Calculated properties

crystal, space group, theory, result
Sr4Bi2O9, "P21/c, No. 14", HSE, computed lowest direct bandgap 2.36 eV; computed band-gap energy (incl. SOC) 2.39 eV; computed minimum vertical band gap in the presence of SOC 2.39 eV
Gd2H4S, "R-3m, No. 166", r²SCAN, pressure coefficient of the band gap dE_g/dP -5.9 meV/GPa; computed derivative of the band gap with respect to ln V 0.52 eV; computed rate of change of the minimum vertical gap with the natural logarithm of volume 0.29 eV; logarithmic volume derivative of the magnetic moment 0.01; K 87.5 GPa
Sr3Cu4Zn7, C2/m, r²SCAN, Sr 4d projected DOS at the Fermi level (states/eV per Sr atom) 0.82; Cu 3d projected DOS at the Fermi level (states/eV per Cu atom) 0.095; Zn 3d projected DOS at the Fermi level (states/eV per Zn atom) 0.008
C10H8CdN6S2, "Cmce, No. 64", r2SCAN+rVV10, average atomic basin volume of cadmium from Bader analysis 15.0 Å^3; average atomic basin volume of carbon from Bader analysis 10.0 Å^3; average atomic basin volume of nitrogen from Bader analysis 16.0 Å^3; average atomic basin volume of hydrogen from Bader analysis 5.8 Å^3; average atomic basin volume of sulfur from Bader analysis 31.7 Å^3